Compound & Symmetry & Case & Method & Remark & Calculated highest occupied to lowest unoccupied eigenvalue gap [eV] \\
\hline
In2AlPSb2 & P3m1 & neutral In vacancy (site 2 of 4), simulation box of 48 atoms & r²SCAN+D3(BJ)-ATM & - & 0.000 \\
In2SnTe & I-42d & Cd atom occupying an In lattice site, substituted fraction x = 1/16 & DFT-r2SCAN & doubtful: the moment doesn't fit the electron count, so bands are partly filled on this k-mesh & 0.000 \\
ZnS (zinc sulfide) & P3m1 & As atom occupying a Zn lattice site (site 1 of 8), substituted fraction x = 1/24 & M06-SX & doubtful: the run may have ended in a false, metastable or unconverged electronic or spin state & 0.780 \\
PdSe2 (palladium diselenide) & Pbca & Ag atom occupying a Pd lattice site, substituted fraction x = 1/8 & DFT-r2SCAN & - & 0.000 \\